Calculated properties

DFT-r2SCAN run on CaPtZn (space group Cmcm) finished: formation energy = -0.81 eV per atom
DFT-r2SCAN run on SrLaMg4 (space group F-43m) finished: formation energy = -0.11 eV per atom
DFT-r2SCAN run on KC8 (space group Fddd) finished: formation energy = -0.05 eV per atom [measured: formation enthalpy -32.5 kJ/mol (from graphite and excess metal)]
r2SCAN+U run on Li4CrF6 (space group P21/c) finished: formation energy = -3.00 eV per atom
DFT-r2SCAN run on V3FeCo4 (space group Amm2) finished: formation energy = -0.02 eV per atom
DFT-r2SCAN run on CaPt3Al5 (space group Cmcm) finished: formation energy = -0.95 eV per atom
DFT-r2SCAN run on La3Ru8B6 (space group Fmmm) finished: formation energy = -0.48 eV per atom
r2SCAN+rVV10 run on NiSc3I3 (space group P21/m) finished: formation energy = -0.99 eV per atom